Relaxed structures from a DFT study of interstitial O near the interface of amorphous HfO2 on amorphous In3GaZn2O8

They can include metastable forms and reference structures, such as a clean host or a free molecule. Learned potentials proposed many of the starting structures, and made any amorphous part.

A periodic cell (Ga10Hf40In30O161Zn20), relaxed in r2SCAN:
261
Lattice="11 0 0 0 11 0 0 0 26.6804" pbc="T T T"
O 7.877 0.895 0.002
In 1.834 9.185 0.186
O 4.176 5.511 0.327
O 5.03 4.326 0.525
O 5.186 10.834 0.467
O 3.538 8.121 0.719
Ga 0.877 4.066 0.772
In 9.581 1.849 0.947
O 10.553 5.369 0.959
Zn 5.173 1.721 1.092
O 0.561 7.695 1.052
O 7.459 9.584 1.545
O 7.106 5.431 1.575
O 8.996 7.363 1.615
Zn 7.021 7.482 1.56
In 9.668 9.42 1.774
O 0.745 10.15 1.824
In 1.905 0.914 1.882
O 0.612 2.575 1.913
O 1.985 5.015 2.026
In 4.877 9.434 1.952
In 3.667 6.481 2.202
Zn 7.255 0.366 2.304
O 3.622 2.09 2.36
O 6.499 2.282 2.429
Zn 5.947 4.13 2.41
In 8.969 5.266 2.421
Ga 0.771 6.433 2.413
O 9.265 0.412 2.478
O 9.179 3.186 2.787
O 5.39 7.579 2.816
O 3.139 10.37 2.878
Zn 3.09 3.72 3.285
O 2.124 7.333 3.34
O 4.628 4.994 3.501
O 5.784 10.695 3.525
O 10.572 5.939 3.714
In 1.543 9.254 3.694
Zn 4.214 0.799 3.819
O 10.304 9.105 3.889
Zn 7.748 2.439 3.956
In 0.044 3.326 3.995
O 0.714 1.228 4.268
O 7.959 5.637 4.304
In 9.949 0.123 4.531
In 5.814 6.556 4.694
In 9.284 7.394 4.689
O 1.912 3.886 4.785
O 8.003 0.685 4.928
O 7.316 8.104 4.852
In 6.642 9.938 5.314
O 3.509 1.32 5.474
O 7.078 3.095 5.675
O 9.838 3.635 5.651
O 3.864 6.901 5.686
O 1.869 9.312 5.756
Ga 8.135 4.634 5.881
In 1.554 1.142 6.235
In 2.631 5.245 6.197
O 4.758 9.702 6.33
O 6.344 5.497 6.392
O 10.662 0.037 6.532
Ga 3.366 8.46 6.521
O 9.92 7.948 6.576
Ga 4.276 0.408 6.898
Zn 5.519 3.594 6.878
In 7.642 1.424 6.957
Zn 0.348 9.175 6.987
O 7.47 10.351 7.198
O 5.579 1.575 7.41
O 3.836 4.227 7.502
O 8.852 5.305 7.47
O 1.038 5.528 7.454
In 10.608 3.973 7.677
O 2.75 0.302 7.896
O 0.869 2.248 7.926
Ga 9.159 7.052 7.95
O 9.087 2.327 8.085
Zn 6.37 6.065 8.193
O 2.849 8.096 8.261
In 10.323 0.578 8.57
O 6.341 4.078 8.814
O 7.549 7.557 8.754
O 0.516 9.765 8.868
Zn 1.483 6.721 8.956
In 7.04 9.683 9.095
O 10.436 7.02 9.288
Zn 5.426 1.317 9.423
Zn 2.144 1.94 9.359
In 2.654 9.804 9.518
In 4.315 4.462 9.557
O 4.982 10.381 9.589
O 7.295 1.187 9.7
In 8.03 3.356 9.75
O 9.069 10.028 9.73
O 10.062 4.24 9.805
O 5.276 6.433 9.828
O 3.995 2.443 9.892
O 2.649 5.645 10.231
Ga 10.528 8.798 10.257
O 10.44 1.205 10.523
O 2.322 0.458 10.741
O 1.356 8.016 10.714
Ga 9.812 5.91 10.78
In 7.015 7.069 11.011
In 3.75 7.206 11.091
O 1.659 2.965 11.196
O 8.015 5.265 11.162
O 6.663 9.103 11.172
In 8.539 0.562 11.254
O 9.178 7.664 11.33
In 10.61 3.037 11.596
O 3.557 9.164 11.594
Ga 5.161 10.134 11.562
O 8.496 2.694 11.766
Zn 0.774 0.391 11.853
In 3.564 1.926 11.938
O 4.058 4.083 12.091
In 2.032 4.796 12.113
O 10.814 9.697 12.075
O 5.44 0.897 12.228
O 10.875 5.249 12.184
O 5.386 6.782 12.536
In 1.348 8.353 12.791
Zn 8.058 4.221 12.896
In 9.134 8.801 13.099
O 8.084 10.708 13.054
O 10.811 1.514 13.155
O 2.577 6.595 13.205
Ga 4.984 5.12 13.255
O 2.603 1.001 13.574
O 5.208 9.863 13.676
O 6.403 4.117 13.788
O 10.711 7.518 13.882
O 1.221 3.934 13.964
Zn 5.865 8.055 13.992
O 7.718 7.698 14.055
Hf 6.355 0.435 14.217
Zn 3.381 10.374 14.338
O 9.204 4.602 14.41
Hf 10.977 5.603 14.384
Zn 9.761 0.727 14.672
Hf 1.17 2.038 14.693
O 2.238 8.78 14.683
O 4.315 5.311 14.994
O 5.194 1.949 15.078
O 8.063 0.459 15.403
Hf 3.134 6.996 15.352
O 0.463 10.947 15.372
Zn 8.283 6.736 15.567
O 10.419 2.432 15.676
O 4.889 7.99 15.678
Hf 5.818 3.916 15.758
O 1.483 5.924 15.851
O 2.448 2.408 16.227
O 5.835 10.78 16.174
O 9.991 5.974 16.258
O 3.097 10.742 16.288
O 7.476 2.825 16.377
Hf 9.246 3.884 16.428
O 6.94 5.475 16.375
Hf 1.348 9.75 16.66
Hf 4.324 1.233 16.833
O 7.627 7.971 17.041
Hf 5.797 8.961 17.209
Hf 7.771 0.94 17.324
O 4.66 3.429 17.333
O 2.501 7.85 17.299
O 10.79 8.31 17.369
O 0.111 4.128 17.597
Hf 0.634 6.44 17.67
O 9.465 10.706 17.658
Hf 1.986 3.335 17.916
O 8.607 4.668 18.215
O 5.92 1.293 18.298
O 9.209 2.093 18.277
Hf 7.061 6.047 18.343
Hf 9.031 8.829 18.33
O 5.294 7.416 18.437
O 4.474 9.927 18.537
O 7.211 10.05 18.529
O 1.266 10.691 18.461
O 3.338 1.903 18.659
O 2.163 5.197 18.723
O 0.856 2.148 19.122
Hf 10.451 0.579 19.241
Hf 5.226 3.023 19.408
Hf 10.021 3.702 19.442
O 5.972 4.841 19.351
Hf 3.567 8.179 19.354
O 10.658 5.887 19.505
O 8.331 7.21 19.485
O 1.459 7.735 19.735
Hf 2.469 0.668 20.049
O 10.003 9.502 19.988
Hf 5.902 10.729 20.051
O 6.799 2.421 20.483
O 3.605 6.605 20.631
O 4.488 1.055 20.705
O 9.787 1.969 20.744
O 8.687 4.516 20.746
Hf 1.509 5.799 20.652
O 2.694 9.719 20.731
O 0.613 0.196 20.999
O 0.473 4.015 21.037
O 5.072 9.092 20.95
O 4.238 3.724 21.075
Hf 9.277 6.367 21.14
Hf 0.679 9.085 21.205
O 7.333 10.671 21.4
O 2.262 1.952 21.653
O 0.086 7.002 21.872
Hf 7.469 3.446 21.991
Hf 0.305 2.16 22.073
O 8.008 7.629 22.093
Hf 4.401 5.531 22.166
O 6.408 5.186 22.382
Hf 4.11 2.177 22.547
O 2.274 5.663 22.547
Hf 3.887 9.178 22.622
Hf 8.171 9.55 22.718
O 1.956 8.586 22.834
O 10.186 9.409 22.8
O 4.104 0.107 23.117
O 8.873 5.384 23.09
O 6.121 2.322 23.194
O 4.798 7.366 23.258
O 8.759 2.645 23.393
O 4.073 4.081 23.563
O 0.573 0.679 23.71
O 0.337 3.255 23.813
Hf 7.285 6.559 23.786
Hf 1.343 6.877 23.853
O 7.313 8.568 24.32
O 8.609 10.939 24.277
O 3.112 1.967 24.476
Hf 9.628 4.217 24.613
Hf 10.474 10.264 24.701
Hf 7.348 1.709 24.764
O 6.179 10.979 24.788
O 10.939 5.888 24.926
O 3.868 9.25 24.862
O 5.798 5.793 25.031
O 2.763 6.498 25.127
Hf 4.209 0.27 25.233
Hf 1.088 1.922 25.242
O 0.567 8.515 25.227
Hf 3.961 3.799 25.495
O 8.462 6.167 25.518
Hf 4.521 7.382 25.493
O 7.946 3.496 25.631
O 5.231 2.212 25.859
Hf 7.241 9.823 26.111
O 10.832 0.586 26.213
O 10.573 3.145 26.223
O 9.292 9.128 26.234
O 2.171 3.446 26.293
Zn 6.988 4.989 26.391
Hf 10.101 7.12 26.384
O 2.439 0.29 26.463
O 6.076 8.175 26.623

A periodic cell (Ga10Hf40In30O161Zn20), relaxed in r2SCAN:
261
Lattice="11 0 0 0 11 0 0 0 26.6804" pbc="T T T"
In 1.887 9.258 0.082
O 4.338 5.744 0.301
O 5.037 0.046 0.523
O 1.192 7.199 0.507
O 3.613 8.312 0.747
Ga 0.805 4.084 0.77
In 9.632 1.831 0.946
O 10.365 5.264 0.876
Zn 5.014 1.901 1.1
O 6.985 5.274 1.418
Zn 6.872 7.344 1.424
O 7.36 9.682 1.473
O 0.216 7.575 1.552
O 8.795 7.336 1.688
In 9.556 9.4 1.795
O 0.742 10.065 1.756
In 1.856 0.892 1.933
O 0.561 2.562 1.905
In 4.919 9.526 1.978
O 1.912 4.971 2.072
In 3.644 6.517 2.062
Zn 7.204 0.464 2.223
O 3.526 2.127 2.429
In 8.853 5.231 2.365
O 9.241 0.392 2.483
O 6.409 2.284 2.503
Zn 5.903 4.125 2.47
O 9.122 3.16 2.783
Ga 0.835 6.27 2.816
O 5.38 7.588 2.771
O 3.11 10.397 2.93
Zn 3.027 3.746 3.344
O 2.206 7.308 3.412
O 4.56 5.014 3.459
O 5.775 10.739 3.55
In 1.518 9.234 3.655
Zn 4.196 0.837 3.843
O 10.438 5.804 3.826
O 10.258 9.065 3.873
Zn 7.716 2.414 3.983
In 10.957 3.278 4.01
O 0.681 1.193 4.249
O 7.836 5.599 4.243
In 9.91 0.085 4.535
In 5.724 6.561 4.673
In 9.167 7.378 4.664
O 1.802 3.957 4.793
O 7.231 8.089 4.899
O 7.984 0.677 4.956
In 6.603 9.948 5.327
O 3.467 1.353 5.498
O 7.008 3.077 5.687
O 9.741 3.56 5.657
O 3.826 6.885 5.727
O 1.814 9.298 5.731
Ga 8.057 4.625 5.857
In 1.514 1.095 6.236
In 2.591 5.237 6.25
O 4.705 9.709 6.316
O 6.29 5.494 6.375
O 10.623 0.017 6.527
O 9.867 7.929 6.54
Ga 3.317 8.465 6.513
Ga 4.237 0.412 6.905
Zn 5.474 3.578 6.891
In 7.61 1.421 6.973
Zn 0.299 9.147 6.975
O 7.43 10.345 7.212
O 5.546 1.56 7.427
O 8.815 5.3 7.427
O 3.797 4.205 7.528
O 0.982 5.511 7.478
In 10.554 3.949 7.664
O 2.712 0.277 7.898
O 0.833 2.229 7.915
Ga 9.129 7.036 7.932
O 9.055 2.31 8.107
Zn 6.331 6.063 8.177
O 2.801 8.089 8.249
In 10.294 0.563 8.572
O 7.524 7.541 8.75
O 6.318 4.077 8.814
O 0.475 9.748 8.853
Zn 1.451 6.712 8.97
In 7.009 9.662 9.101
Zn 2.116 1.928 9.349
O 10.399 7.012 9.278
Zn 5.396 1.29 9.434
In 2.616 9.78 9.523
In 4.301 4.451 9.58
O 4.95 10.358 9.6
O 7.264 1.187 9.716
O 9.036 10.018 9.735
In 7.996 3.345 9.768
O 10.029 4.23 9.797
O 5.257 6.428 9.83
O 3.969 2.428 9.886
O 2.634 5.645 10.233
Ga 10.497 8.786 10.253
O 10.418 1.193 10.525
O 2.298 0.443 10.735
O 1.329 8.018 10.7
Ga 9.792 5.897 10.776
In 7.001 7.054 11.006
In 3.745 7.19 11.114
O 1.644 2.956 11.187
O 7.996 5.25 11.17
O 6.637 9.085 11.175
In 8.516 0.552 11.257
O 9.16 7.652 11.331
In 10.595 3.027 11.591
O 3.53 9.15 11.616
Ga 5.139 10.119 11.574
Zn 0.754 0.382 11.85
O 8.483 2.682 11.779
In 3.549 1.913 11.928
O 4.056 4.077 12.076
In 2.022 4.786 12.106
O 10.799 9.689 12.072
O 5.425 0.887 12.229
O 10.863 5.235 12.176
O 5.388 6.765 12.542
In 1.351 8.357 12.782
Zn 8.055 4.212 12.91
In 9.132 8.79 13.101
O 8.067 10.69 13.052
O 10.819 1.51 13.157
O 2.582 6.592 13.183
Ga 4.981 5.101 13.258
O 2.61 0.995 13.57
O 5.214 9.855 13.68
O 6.398 4.101 13.797
O 10.719 7.51 13.871
O 1.233 3.932 13.96
Zn 5.875 8.046 13.988
O 7.725 7.686 14.061
Hf 6.362 0.431 14.218
Zn 3.388 10.371 14.335
O 9.208 4.598 14.413
Hf 10.985 5.598 14.378
Zn 9.783 0.721 14.68
Hf 1.187 2.035 14.693
O 2.248 8.776 14.673
O 4.316 5.303 14.995
O 5.205 1.942 15.095
Hf 3.147 7.001 15.345
O 8.08 0.465 15.397
O 0.488 10.947 15.377
Zn 8.297 6.719 15.567
O 10.439 2.429 15.67
O 4.907 7.984 15.677
Hf 5.821 3.912 15.773
O 1.499 5.925 15.833
O 2.47 2.385 16.227
O 5.863 10.777 16.178
O 10.011 5.968 16.253
O 3.124 10.731 16.286
O 7.489 2.828 16.383
Hf 9.268 3.875 16.429
O 6.944 5.475 16.38
Hf 1.373 9.75 16.668
Hf 4.348 1.217 16.85
O 7.658 7.966 17.039
Hf 5.829 8.953 17.2
Hf 7.801 0.941 17.322
O 4.655 3.429 17.346
O 2.52 7.844 17.285
O 10.816 8.308 17.369
O 0.158 4.13 17.587
Hf 0.662 6.436 17.656
O 9.496 10.709 17.653
Hf 2.043 3.338 17.908
O 9.253 2.103 18.246
O 8.641 4.673 18.208
O 5.958 1.299 18.318
Hf 7.091 6.043 18.345
Hf 9.058 8.832 18.327
O 5.324 7.413 18.431
O 4.509 9.928 18.522
O 7.242 10.05 18.521
O 1.303 10.69 18.468
O 3.377 1.898 18.676
O 2.206 5.206 18.714
O 0.91 2.159 19.119
Hf 10.5 0.586 19.226
O 5.992 4.84 19.342
Hf 5.253 3.024 19.443
Hf 10.069 3.698 19.427
Hf 3.611 8.174 19.353
O 10.696 5.891 19.497
O 8.365 7.212 19.484
O 1.499 7.739 19.732
O 10.024 9.511 19.989
Hf 5.923 10.73 20.037
Hf 2.515 0.696 20.089
O 6.837 2.463 20.515
Hf 1.548 5.801 20.636
O 4.534 1.063 20.731
O 9.839 1.965 20.704
O 8.725 4.515 20.72
O 3.646 6.614 20.651
O 2.739 9.731 20.72
O 5.106 9.071 20.915
O 0.654 0.207 21
O 0.503 4.016 21.031
O 4.292 3.723 21.13
Hf 9.317 6.357 21.129
Hf 0.72 9.098 21.183
O 7.355 10.684 21.388
O 2.313 1.948 21.717
O 0.117 6.999 21.878
Hf 7.518 3.5 22.004
Hf 0.328 2.17 22.081
O 8.058 7.616 22.088
Hf 4.424 5.53 22.207
O 6.434 5.222 22.387
O 2.282 5.658 22.525
Hf 4.165 2.185 22.64
Hf 3.921 9.163 22.579
Hf 8.24 9.532 22.647
O 1.991 8.575 22.794
O 10.245 9.439 22.77
O 4.203 0.057 23.125
O 8.884 5.355 23.07
O 6.205 2.368 23.262
O 8.919 2.607 23.283
O 4.81 7.412 23.289
O 4.06 4.088 23.607
O 0.623 0.694 23.721
O 0.455 3.277 23.805
Hf 7.322 6.585 23.819
Hf 1.362 6.886 23.816
O 7.338 8.64 24.26
O 8.623 10.903 24.269
O 3.245 1.901 24.563
Hf 9.743 4.224 24.565
Hf 7.548 1.703 24.673
Hf 10.53 10.271 24.687
O 6.163 0.17 24.926
O 10.968 5.902 24.895
O 3.713 9.237 24.912
O 5.804 5.805 24.994
O 2.837 6.33 25.023
O 0.614 8.58 25.151
Hf 4.162 0.173 25.258
Hf 1.181 1.917 25.265
O 8.047 3.508 25.489
O 8.49 6.249 25.49
Hf 3.837 4.314 25.574
Hf 4.53 7.389 25.577
Hf 7.33 9.867 26.057
O 10.861 0.575 26.198
O 10.612 3.094 26.175
O 2.151 3.549 26.302
Zn 6.74 4.648 26.304
O 9.339 9.11 26.28
O 5.268 3.153 26.353
Hf 10.097 7.031 26.437
O 2.402 0.369 26.48
O 6.126 8.25 26.51
O 7.946 0.959 26.647

A periodic cell (Ga10Hf40In30O161Zn20), relaxed in r2SCAN:
261
Lattice="11 0 0 0 11 0 0 0 26.6804" pbc="T T T"
In 1.709 9.262 0.25
O 4.271 5.693 0.363
O 5.086 10.953 0.485
Ga 0.685 4.007 0.626
O 3.422 8.198 0.725
In 9.613 1.762 0.926
O 10.468 5.391 0.887
Zn 5.074 1.812 1.102
O 0.302 7.845 1.08
O 6.968 5.221 1.421
Zn 6.876 7.297 1.375
O 7.44 9.641 1.445
O 8.807 7.3 1.532
O 0.532 2.52 1.751
O 1.845 5.08 1.827
In 9.61 9.357 1.777
In 4.881 9.406 1.894
O 0.717 10.212 1.91
In 1.895 0.956 2.022
In 3.668 6.396 2.196
Zn 7.237 0.363 2.314
Ga 0.619 6.535 2.341
In 8.847 5.242 2.352
O 9.241 0.375 2.473
O 3.624 2.075 2.491
O 6.466 2.213 2.509
Zn 5.902 4.042 2.471
O 9.186 3.191 2.77
O 5.389 7.511 2.763
O 3.162 10.315 2.894
O 1.788 4.505 3.195
O 2.072 7.298 3.21
O 5.839 10.567 3.512
O 4.609 4.894 3.576
O 10.446 6.007 3.633
In 1.551 9.217 3.692
Zn 4.304 0.664 3.8
Zn 3.316 3.377 3.948
O 10.267 9.092 3.877
Zn 7.8 2.423 3.966
In 0.076 3.407 3.95
O 0.77 1.295 4.167
O 7.866 5.602 4.238
In 10.018 0.15 4.494
In 5.796 6.522 4.686
In 9.242 7.399 4.706
O 8.052 0.666 4.937
O 7.279 8.056 4.924
In 6.677 9.921 5.338
O 3.624 1.433 5.378
O 1.897 3.56 5.351
O 9.861 3.7 5.613
O 7.101 3.089 5.677
O 3.852 6.884 5.684
O 1.864 9.197 5.73
Ga 8.129 4.645 5.848
In 1.608 1.493 6.189
O 4.738 9.748 6.283
In 2.65 5.266 6.356
O 6.338 5.482 6.402
O 10.775 0.17 6.478
Ga 3.384 8.464 6.52
O 9.9 8.042 6.564
Ga 4.281 0.466 6.84
Zn 5.559 3.605 6.936
Zn 0.356 9.271 6.947
In 7.67 1.425 6.952
O 7.477 10.359 7.21
O 5.601 1.588 7.411
O 8.868 5.382 7.403
O 1.015 5.63 7.503
O 3.885 4.243 7.604
In 10.602 4.047 7.664
O 2.742 0.415 7.805
Ga 9.163 7.121 7.935
O 0.858 2.342 8.001
O 9.098 2.363 8.069
Zn 6.397 6.086 8.194
O 2.911 8.137 8.283
In 10.401 0.65 8.541
O 6.38 4.101 8.84
O 7.551 7.591 8.753
O 0.544 9.809 8.842
Zn 1.482 6.795 9.006
In 7.058 9.717 9.112
O 10.414 7.069 9.29
Zn 5.441 1.33 9.414
Zn 2.167 2.028 9.378
In 2.686 9.894 9.452
In 4.375 4.486 9.647
O 4.964 10.405 9.584
O 7.31 1.178 9.697
O 9.099 10.054 9.72
In 8.057 3.357 9.756
O 10.059 4.282 9.797
O 5.308 6.462 9.834
O 4.029 2.462 9.915
O 2.676 5.687 10.244
Ga 10.54 8.839 10.247
O 10.46 1.24 10.511
O 2.333 0.502 10.713
O 1.339 8.034 10.706
Ga 9.809 5.946 10.781
In 7.032 7.101 11.023
In 3.773 7.267 11.054
In 8.577 0.573 11.247
O 1.68 3.003 11.21
O 8.02 5.289 11.175
O 6.65 9.132 11.165
O 9.173 7.696 11.342
In 10.626 3.069 11.592
O 3.537 9.204 11.601
Ga 5.15 10.162 11.563
Zn 0.795 0.412 11.839
O 8.512 2.707 11.763
In 3.58 1.949 11.948
O 4.081 4.116 12.076
In 2.046 4.839 12.115
O 10.828 9.725 12.074
O 5.449 0.918 12.231
O 10.882 5.274 12.178
O 5.385 6.813 12.531
In 1.359 8.374 12.783
Zn 8.058 4.234 12.892
O 8.097 10.723 13.043
O 10.82 1.529 13.139
In 9.152 8.821 13.112
O 2.576 6.618 13.219
Ga 4.998 5.153 13.254
O 2.601 1.004 13.556
O 5.212 9.879 13.671
O 6.402 4.128 13.784
O 10.722 7.535 13.884
O 1.228 3.951 13.957
Zn 5.874 8.076 13.988
O 7.725 7.713 14.052
Hf 6.364 0.445 14.211
Zn 3.384 10.383 14.332
O 9.204 4.614 14.402
Hf 10.979 5.616 14.381
Zn 9.768 0.732 14.655
Hf 1.173 2.052 14.68
O 2.238 8.792 14.686
O 4.311 5.313 14.987
O 5.187 1.948 15.07
Hf 3.132 7 15.345
O 8.073 0.456 15.393
O 0.468 10.956 15.364
O 10.422 2.439 15.65
Zn 8.277 6.725 15.556
O 4.888 7.996 15.664
Hf 5.807 3.912 15.752
O 1.482 5.928 15.847
O 2.452 2.398 16.217
O 5.848 10.784 16.173
O 9.988 5.972 16.256
O 3.105 10.741 16.282
O 7.469 2.819 16.358
Hf 9.242 3.877 16.416
O 6.931 5.469 16.366
Hf 1.352 9.749 16.644
Hf 4.328 1.229 16.832
O 7.622 7.959 17.03
Hf 5.796 8.955 17.199
Hf 7.771 0.932 17.312
O 4.65 3.423 17.331
O 2.506 7.845 17.296
O 10.791 8.307 17.356
O 0.119 4.121 17.584
O 9.461 10.693 17.642
Hf 0.631 6.437 17.664
Hf 1.998 3.327 17.905
O 9.227 2.091 18.223
O 8.599 4.656 18.201
O 5.922 1.287 18.302
Hf 7.051 6.032 18.335
Hf 9.026 8.817 18.313
O 5.286 7.397 18.416
O 4.471 9.91 18.526
O 7.21 10.039 18.516
O 1.281 10.675 18.453
O 3.346 1.893 18.663
O 2.169 5.19 18.718
O 0.878 2.136 19.106
Hf 10.471 0.566 19.206
O 5.957 4.83 19.345
Hf 3.564 8.148 19.333
Hf 5.214 3.01 19.423
Hf 10.022 3.683 19.417
O 10.648 5.873 19.494
O 8.32 7.2 19.475
O 1.443 7.713 19.715
O 9.995 9.487 19.974
Hf 5.888 10.71 20.033
Hf 2.488 0.661 20.063
O 6.807 2.442 20.474
Hf 1.49 5.777 20.634
O 4.498 1.039 20.717
O 9.804 1.934 20.675
O 8.689 4.505 20.719
O 3.585 6.601 20.655
O 2.7 9.69 20.712
O 5.085 9.053 20.918
O 0.621 0.174 20.982
O 0.462 3.986 21.018
O 4.249 3.687 21.118
Hf 9.254 6.355 21.131
Hf 0.678 9.068 21.173
O 7.327 10.682 21.377
O 2.275 1.914 21.69
O 0.066 6.971 21.873
Hf 7.448 3.486 21.969
Hf 0.292 2.129 22.051
O 7.972 7.61 22.079
Hf 4.349 5.481 22.196
O 6.358 5.191 22.376
O 2.222 5.623 22.529
Hf 4.117 2.138 22.63
Hf 3.892 9.109 22.575
Hf 8.162 9.521 22.652
O 1.942 8.542 22.801
O 10.184 9.377 22.766
O 4.151 0.012 23.101
O 8.793 5.375 23.061
O 6.157 2.34 23.214
O 8.877 2.594 23.216
O 4.794 7.339 23.269
O 4.005 4.038 23.613
O 0.581 0.65 23.694
O 0.412 3.229 23.778
Hf 7.168 6.593 23.783
Hf 1.311 6.857 23.817
O 8.595 10.909 24.219
O 7.197 8.657 24.251
O 3.183 1.824 24.542
Hf 9.684 4.178 24.464
Hf 7.505 1.684 24.63
Hf 10.482 10.215 24.658
O 6.106 0.191 24.89
O 10.87 5.889 24.873
O 3.725 9.177 24.859
O 5.691 5.767 25.029
O 2.759 6.286 25.048
Hf 4.106 0.105 25.242
Hf 1.149 1.855 25.239
O 0.565 8.484 25.214
O 7.974 3.519 25.392
O 8.317 6.299 25.469
Hf 3.825 4.282 25.587
Hf 4.422 7.353 25.622
O 10.489 3.075 26.113
Hf 7.242 9.892 26.067
O 10.84 0.512 26.171
O 2.085 3.532 26.211
O 9.245 9.132 26.163
Zn 6.709 4.63 26.293
Hf 9.948 7.105 26.301
O 5.232 3.101 26.372
O 2.388 0.309 26.502
O 7.918 0.954 26.591
O 5.989 8.278 26.592
